Simulation summary

formula	space group	method	result	expt.
BaCaZr2O6	Pmn21	HSE06 hybrid DFT	calculated band-gap energy 5.33 eV	-
ordered In0.2Al0.8N(310) surface	Cmc21	r2SCAN meta-GGA	γ_surf 2.17 J/m²	-
LaLuVO5	Pnma	HSE06 hybrid DFT	maximum on-site magnetic moment 0.71 Bohr magnetons; μ_0M 0.00 T; E(lowest non-FM order) − E(FM) -10 meV per magnetic atom	-
Nb4Ni14TlTe2	I4/mmm	r2SCAN meta-GGA	net spin moment 0.00 μB/atom	-
Sc2WAl3(110) surface	P4/mmm	r2SCAN meta-GGA	electron work function 4.16 eV	-
Ta3VSb12O32	P1	r2SCAN meta-GGA	calculated band-gap energy 1.76 eV	-
Rb2LiInF6	Fm-3m	r2SCAN meta-GGA	ε_elec from r2SCAN 2.20	-
GaTe	R-3m	G0W0 with spin-orbit coupling	calculated band-gap energy 1.01 eV	GaTe (C2/m): band gap 1.69 eV (298 K)
Mn2HfO7	Pa-3	r2SCAN meta-GGA	mean atomic volume 16.9 Å³ per atom	-
Fe3Ni4Al	I4/mmm	r2SCAN meta-GGA	ρ 7.83 g/cm³; formation energy with respect to competing phases 49 meV/atom; cohesive energy (E_coh) 4.73 eV atom⁻¹; density of states at the Fermi energy 0.51 per eV per atom	-
Cu2SiSe3	Imm2	r2SCAN meta-GGA	ρ 5.24 g/cm³; formation energy with respect to competing phases 27 meV/atom; cohesive energy (E_coh) 3.69 eV atom⁻¹	Cu2SiSe3 (β, monoclinic, Cc): density 5.15 g/cm³
PdCrO4	Cmmm	r2SCAN meta-GGA	maximum on-site magnetic moment 1.56 Bohr magnetons; μ_0M 0.00 T; E(lowest non-FM order) − E(FM) -21 meV per magnetic atom	-